Computed values

We ran GGA-PBEsol on tetragonal La2RuGa10 in I4/mmm and found that its enthalpy of formation is -0.5 eV/atom.

We ran MS-PBEl on PuFe3B2 in P6/mmm (remark: doubtful) and found that its enthalpy of formation is -0.3 eV/atom.

We ran PET-OMat-S (machine-learned potential) on tetragonal MnFe2Pt2Ni5 in P4mm and found that its enthalpy of formation is -0.1 eV/atom.

We ran HSE on CsRb3Gd4Te8 in R-3m and found that its enthalpy of formation is -1.6 eV/atom.

We ran r²SCAN on tetragonal MgHf3Pt2 in P4/mmm and found that its enthalpy of formation is -0.7 eV/atom.

We ran GGA-PBEsol on ScNbNi4Al2 in P-6m2 and found that its enthalpy of formation is -0.5 eV/atom.

When rhombohedral TaPd in R-3m is calculated with SevenNet-0 (machine-learned potential), the enthalpy of formation is -0.1 eV/atom.

We ran r²SCAN on trigonal RbCaSbCl6 in P312 and found that its enthalpy of formation is -1.9 eV/atom.

We ran MS-PBEl on orthorhombic Hf2Zr4RuSn2 in Amm2 and found that its enthalpy of formation is -0.5 eV/atom.

When rhombohedral CdSn3Se4 in R-3m (R3m configuration, 12% heteroatomic pairs) is calculated with SOGGA (remark: doubtful: it includes the strain energy of another functional's geometry), the enthalpy of formation is -0.4 eV/atom.

When orthorhombic ScCuHfSe4 in Imma is calculated with MACE-MPA-0+D3(BJ) (machine-learned potential), the enthalpy of formation is -1.2 eV/atom.

We ran r²SCAN on RuRh2CoAl4 in R-3m and found that its enthalpy of formation is -0.9 eV/atom.

When TaMoCo5Ni in P4/mmm is calculated with r2SCAN+rVV10 (remark: doubtful: it includes the strain energy of another functional's geometry), the enthalpy of formation is 0.0 eV/atom.

When KCdN3O6 in R3 is calculated with r²SCAN, the enthalpy of formation is -0.7 eV/atom.

We ran GGA-PBEsol on cubic AgBC4P4 in P-43m and found that its enthalpy of formation is 1.1 eV/atom.

When triclinic C2H8Cl2N4S2Zn in P-1 is calculated with TM (remark: doubtful: it includes the strain energy of another functional's geometry), the enthalpy of formation is -0.4 eV/atom.

When Ag3Sn5 in Pmmm is calculated with r²SCAN, the enthalpy of formation is 0.2 eV/atom.

When hexagonal Zr2ScN in P6_3/mmc is calculated with SevenNet-0 (machine-learned potential), the enthalpy of formation is -0.9 eV/atom.

When RhPt8 in I4/mmm is calculated with vdW-DF-cx (remark: doubtful: it includes the strain energy of another functional's geometry), the enthalpy of formation is 0.0 eV/atom.

We ran GGA-PBEsol on Cd4ZnSeTe4 in Cm and found that its enthalpy of formation is -0.4 eV/atom.

When rhombohedral In4N2PSb in R3m is calculated with r2SCAN+rVV10, the enthalpy of formation is 0.1 eV/atom.

When Sn2TeO6 in P-31m is calculated with LDA (remark: doubtful: it includes the strain energy of another functional's geometry), the enthalpy of formation is -1.5 eV/atom.

We ran r²SCAN on monoclinic Na2LiCa6N3Se3 in C2/m and found that its enthalpy of formation is -1.3 eV/atom.

When trigonal TiPt2Si6 in P-3m1 is calculated with vdW-DF-C09 (remark: doubtful: it includes the strain energy of another functional's geometry), the enthalpy of formation is -0.3 eV/atom.